First-principles data

Crystal, Space group, System, experimental value, Functional, Remark, Result
W4S3Se2Te3, Pm, +3% biaxial strain in the (001) plane, -, r²SCAN+rVV10, -, longest center-to-vertex distance in the Se coordination polyhedron 2.571 angstrom; (001) out-of-plane strain -2.857 %
LaNiGa2, Cmmm, +2.25% biaxial strain in the (001) plane, -, MACE-MPA-0 (machine-learned potential), -, average volume per atom 20.6 Å3/atom
Al2Mg3N4, "C2/c, #15", -2.25% biaxial strain in the (010) plane, -, DFT (PBEsol), without LO-TO splitting, ω_max(Γ) 811 cm⁻¹
Ba2LaO6Ta, "Fm-3m, #225", -, -, PET-OMAD-S+D3(BJ) (machine-learned potential), -, average volume per atom 16.1 Å3/atom
Ga2NbSbO8, Cm, on the lattice of Al2NbSbO8, -, PBE0, -, calculated Eg^dir 5.931 eV
face-centered cubic Ti, -, -, "Ti (P63/mmc): shear modulus 43.8 GPa (293 K, isotropic aggregate); Ti (hcp, P63/mmc): Young's modulus 110 GPa", DFT (PBEsol), -, electronic DOS in a window of about ±0.2 eV centered on the Fermi energy 1.650 states/eV per atom; mean carrier speed at the Fermi energy 3.559 10⁵ m/s; arithmetic mean of the Voigt and Reuss shear moduli 37.45 GPa; Hill-averaged Young's modulus 101.3 GPa; C11 140.0 GPa; C12 102.4 GPa
SnZrS4, -, sheet, -, optB88-vdW, -, CBM depth below vacuum 6.36 eV
Ga2GeTe4, "I-4m2, #119", -, -, DFT-LDA, -, calculated band gap 0.00 eV
AlBaGe, "P-6m2, #187", +1.5% biaxial strain in the (0001) plane, -, DFT (PBE), -, lowest optical phonon frequency at Γ (imaginary shown as negative) 49.49 cm⁻¹
Mo5N7W2, "P-6m2, #187", +3% biaxial strain in the (0001) plane, -, r2SCAN meta-GGA, -, average volume per atom 10.6 Å3/atom
InS, -, sheet, -, DFT (PBEsol), -, mean in-plane stiffness (2D Young's modulus) 56.97 N/m
Ni4GeSi, P-6m2, -, -, PW91, -, average volume per atom 11.5 Å3/atom
AsCrP, "C2/m, #12", +3% shear strain between [010] and [001], -, r2SCAN meta-GGA, -, calculated band gap 0.00 eV
NiS3Sb, -, sheet, -, DFT (PBEsol), -, CBM depth below vacuum 4.68 eV
Na2TaNbO6, R-3, -, -, DFT (PBE), doubtful: it includes the strain energy of another functional's geometry, E_f -2.61 eV/atom
BiSbSe2Te, -, "sheet, +2% biaxial strain in its plane", -, PW91, -, calculated band gap 0.72 eV
hexagonal BaSe3V, "P6_3/mmc, #194", -, -, DFT (PBEsol), -, net magnetic moment μ 0.16 Bohr magnetons per atom
Mg5Se6Te2Zn3, "P1, #1", P1 order with 50% unlike pairs, -, PBE0@PBE, -, calculated band gap 3.17 eV
InGaAlP3, Cm, -, -, SevenNet-0 (machine-learned potential), -, lowest optical phonon frequency at Γ (imaginary shown as negative) 80.47 cm⁻¹
HfSe8W, "P422, #89", -, -, MACE-MPA-0 (machine-learned potential), -, lowest optical phonon frequency at Γ (imaginary shown as negative) 63.52 cm⁻¹
CuMnSe2, "R-3m, #166", -, -, SevenNet-0 (machine-learned potential), -, average volume per atom 18.3 Å3/atom
HgSeTe2Zn2, "I-4m2, #119", -, -, MACE-MPA-0 (machine-learned potential), -, lowest optical phonon frequency at Γ (imaginary shown as negative) 27.76 cm⁻¹
BiNaO6Ti2, "C2/m, #12", +1% biaxial strain in the (100) plane, -, DFT (PBE), -, elastic strain energy 1.199 meV/atom; direction-averaged in-plane stress σip (positive for tension) 1.400 GPa
NiO4S, "Cmcm, #63", -, "ordered moment 2.1 μB (orthorhombic, for Ni, 4.2 K)", DFT (PBE), -, maximum site-projected spin moment 1.611 μB
CGePbTe, "R3m, #160", -, -, rev-vdW-DF2, -, E_f 0.34 eV/atom
GeSi3Sn2, "Imm2, #44", -, -, DFT (PBEsol), -, average volume per atom 24.9 Å3/atom
Cl3CsGe, "R3m, #160", -, -, r²SCAN+rVV10, -, average volume per atom 30.6 Å3/atom
2H-WSe2, P63/mmc, -1% biaxial strain in the (0001) plane, unstrained WSe2 (P63/mmc): band gap 1.22 eV (indirect), GW (G0W0 from PBE), -, calculated band gap 1.24 eV
zinc-blende ZnS, F-43m, -, -, DFT-LDA, doubtful: it includes the strain energy of another functional's geometry, structural energy difference relative to the P63mc form -2.14 meV/atom
AlAsB3N3, "P3m1, #156", -, -, DFT (PBEsol), -, E_f -0.81 eV/atom
AlB2N3, "Cmc2_1, #36", at 12 GPa, -, HSE06@PBE, -, calculated Eg^dir 6.106 eV
LuScSi2O7, C2, -, -, SevenNet-0 (machine-learned potential), -, E_f -3.26 eV/atom